Simulation summary

gaseous SeH(tBu), name: (tert-butyl)hydridoselenium / binary-encounter-Bethe (BEB) theory on Hartree-Fock orbitals with an ωB97M-V threshold (remark: not checked against measurements) / electron-impact ionization rate coefficient (Maxwellian electrons, kT = 2 eV) 5.6e-16 m³/s / electron-impact ionization rate coefficient (Maxwellian electrons, kT = 3 eV) 3.8e-15 m³/s / electron-impact ionization rate coefficient (Maxwellian electrons, kT = 5 eV) 2.2e-14 m³/s / electron-impact ionization rate coefficient (Maxwellian electrons, kT = 10 eV) 1.1e-13 m³/s
YAG (YAG), boron substituting for oxygen / r2SCAN meta-GGA (remark: the spin is unsure; this charge state isn't settled) / local moment on the B atom (charge +2, in its PAW sphere) 0.33 μB / local moment on the B atom (charge 0, in its PAW sphere) 0.31 μB / local moment on the B atom (charge -1, in its PAW sphere) 0.62 μB / local moment on the B atom (charge -2, in its PAW sphere) 0.31 μB
CaF2(111), top Ca atom (originally bonded to 7 F) carrying 2 Cl (the surface has 2 F fewer), A = 1.52 nm² per surface cell / r²SCAN+rVV10 / Bader charge of the Ca atom 1.66 e / total Bader charge of the ligands -1.62 e / outward displacement of the Ca atom 0.03 Å / length of the Ca atom's shortest bond to the surface 2.29 Å / number of the Ca atom's remaining bonds to the surface 5
Hg in R-3m, r2SCAN structure / r²SCAN + spin-orbit coupling (remark: the lattice has imaginary phonons at 295 K in one or more functionals) / mean Fermi velocity 14.3 ×10⁵ m/s
reaction Ru(Me-amd)(CO)2* → Ru(CO)2* + Me-amd* on Al-terminated RuAl(100), Me-amd: N,N'-dimethylacetamidinate / harmonic transition-state theory on RPBE//rev-vdW-DF2 (remark: no saddle, as the path falls straight to the products) / log10 of the forward rate constant in s⁻¹ (200 °C) 13.0 / log10 of the forward rate constant in s⁻¹ (300 °C) 13.1 / log10 of the forward rate constant in s⁻¹ (400 °C) 13.1 / log10 of the backward rate constant in s⁻¹ (300 °C, per site at unit coverages) -1.9
α-silicon nitride in P31c, #159, oxygen substituting for nitrogen, substitutional on Wyckoff letter c (multiplicity 6), silicon coordination number 3, mean neighbour distance 1.73 Å / DD-RSH-CAM (remark: this method missed its lab check) / transition level above valence band (+1/-1) 4.78 eV / transition level below conduction band (+1/-1) 2.47 eV
gaseous InCl3(NCMe), name: (acetonitrile)trichloroindium / ωB97M-V without VV10//ωB97X-D3(BJ) / dipole moment 9.38 D
amorphous In-Ga oxide (In:Ga = 3:1), In atom (with a share of the trapped electrons; neighbours O at 2.17, 2.25, 2.26, 2.28 and 2.42 Å; nearest metal In at 3.11 Å; 3.41 Å from the defect) at interstitial H (charge -1; as a hydroxyl; nearest metals In at 2.5 Å, In at 2.5 Å, In at 2.8 Å, In at 3.0 Å and In at 3.1 Å) / HSE06 on r²SCAN geometries (remark: such values missed their lab check, which had only other elements; a learned potential made the glass; it may ionize in a larger cell; metals trap two of the electrons, and in HSE06 such forms are almost never as stable as charge +1; includes a lasting rearrangement of the glass) / quadrupole coupling C_Q of ¹¹⁵In -182 MHz / field-gradient asymmetry η 0.74
SiI3* → SiI2* + I* on the Si-terminated tetragonal WSi2(112) surface / r²SCAN+rVV10//rev-vdW-DF2 (remark: not checked against measurements; a pose with a barely broken bond is lower) / reaction energy (each species adsorbed separately) -0.65 eV
H atom loss on electron ionization of gaseous SO2H2 leaving a rearranged HSO2⁺ cation and 2 free electrons / PBE0-D3(BJ)//ωB97X-D3(BJ) (remark: not checked against measurements) / thermochemical threshold energy at 0 K 10.94 eV
bare α-Al2O3(0001), etch step (*Cl)2(*O)3AlCl → the surface without it + AlCl3(g) (AlCl3 leaving; once the site has reacted with 3 HCl), 1.37 nm² cell / ωB97M-V//r²SCAN+rVV10 (remark: not checked against measurements) / reaction energy (to the separated products) 5.97 eV
elementary step C2H6_ad → 2 CH3_ad on Al-terminated Al3Ta(110) / RPBE//rev-vdW-DF2 (remark: not checked against measurements) / reaction energy (each species adsorbed separately) 0.25 eV
amorphous indium gallium zinc oxide with an atomic ratio of In:Ga:Zn = 1:2:1, Ga atom (neighbours O at 1.80, 1.86 and 1.92 Å; nearest metal Ga at 2.78 Å; 2.54 Å from the defect) with the most spin in its sphere at an O vacancy holding one H (charge 0; as H on metal; the missing O was bonded to 1 In, 1 Ga and 1 Zn; nearest metals In at 2.0 Å, Zn at 2.1 Å, Ga at 2.5 Å, Ga at 3.2 Å and Zn at 3.5 Å) / HSE06 on r²SCAN geometries (remark: a learned potential made the glass; this form is never the stable one in HSE06) / net s spin on the atom (in its PAW sphere) 0.071 electrons / net p spin on the atom (in its PAW sphere) 0.103 electrons / net d spin on the atom (in its PAW sphere) 0.018 electrons
zinc-blende aluminum phosphide in F-43m, #216, carbon substituting for phosphorus, q = -1, n_def = 1 × 10²⁰ cm⁻³, no scattering by free carriers / PBEsol (partly with r²SCAN force constants) + T-matrix and Boltzmann transport (remark: the same calculation in r2SCAN missed its lab check on dopants that give free carriers; the defect's scattering is probably a little low) / mean phonon-defect scattering rate (1 THz) 0.049 ns⁻¹ / mean phonon-defect scattering rate (1.5 THz) 0.32 ns⁻¹ / mean phonon-defect scattering rate (2 THz) 1.4 ns⁻¹ / mean phonon-defect scattering rate (3 THz) 14 ns⁻¹ / mean phonon-defect scattering rate (4 THz) 63 ns⁻¹ / mean phonon-defect scattering rate (6 THz) 180 ns⁻¹
amorphous indium gallium zinc oxide with an atomic ratio of In:Ga:Zn = 2:1:2, O atom (bonded to 2 In and 2 Zn; 3.69 Å from the defect) at an O vacancy (charge +2; the missing O was bonded to 1 In and 2 Ga; nearest metals Ga at 2.6 Å, In at 2.7 Å, Ga at 2.8 Å, Zn at 3.3 Å and Ga at 3.3 Å) / LAK on r²SCAN geometries (remark: such values missed their lab check; a learned potential made the glass) / quadrupole coupling C_Q of ¹⁷O -2.86 MHz
the reaction CHOH* → COH* + H* on Al/Ir-terminated IrAl(110) / r²SCAN+rVV10//rev-vdW-DF2 (remark: the same calculation in rev-vdW-DF2 missed its lab check) / activation barrier from the adsorbed reactant 0.94 eV